First-principles data

1. MgSn2I6 in C2/m, on the lattice of MgGe2I6: MS-PBEl hole mass (harmonic mean over directions) 1.050 m_e
2. ScTiCo₂ in P4/mmm: DFT-LDA density of states within about 0.2 eV of the Fermi level 0.971 states/eV per atom, mean Fermi velocity 2.673 10⁵ m/s, largest spin moment on one atom 0.000 μB
3. Hf₂NbS₅Te in Cm: r2SCAN+D3(BJ) density 5.991 g/cm³, mean distance to the nearest neighbour 2.535 Å, lattice constant a 18.65 Å, lattice constant b 3.570 Å, lattice constant c 6.143 Å, β of the conventional cell 90.57 °
4. Zr₃PdNiCuAl₃ in P6̄, +1.5% (112̄0) biaxial strain: MACE-MPA-0 (machine-learned potential) volume 17.1 Å³ per atom
5. Pt₂Mg₃ in P3̄m1: HSE06 hybrid DFT bulk modulus 91 GPa
6. Mg₂ZrCu in I4/mmm: HSE12s calculated band gap 0.00 eV
7. MgHgZn₃Se₅ in Imm2: rSCAN hole mass (harmonic mean over directions) 0.339 m_e
8. In2B2NAs3 in Amm2: HSE06 hybrid DFT (remark: doubtful: it relaxed to a cell whose proportions differ from the given one's by over 8%) volume 18.7 Å³ per atom
9. SrCrPO₂ in P4/mmm, 4 GPa: vdW-DF-cx volume 13.4 Å³ per atom
10. NaCdCO₃F in P6̄m2: SevenNet-0+D3(BJ) (machine-learned potential) lowest optical phonon at the zone centre (negative if imaginary) -82.43 cm⁻¹
11. Ba₂Pt₂Pd₂P₃ in I4̄m2: OFR2 formation energy -0.91 eV per atom
12. HfZr3Co4Pt4In4 in P-43m: LAK (remark: doubtful: it includes the strain energy of another functional's geometry) formation energy -0.65 eV per atom
13. Na₂ZnSnSe₄ in I4̄2m, 2 GPa: revTPSS electron effective mass 0.42 electron masses
14. HfZrTiSe6 in Cm: HSE06+D3 calculated band gap 0.63 eV
15. Sc₃Ti₅N₈ in R3̄m, -1% uniaxial deformation along [11̄00]: MACE-MPA-0 (machine-learned potential) energy relative to the unstrained cell 1.299 meV/atom, uniaxial stress, positive in tension -4.085 GPa
16. Ca₅Bi₂O₂ in P4/mmm: BLYP volume 25.3 Å³ per atom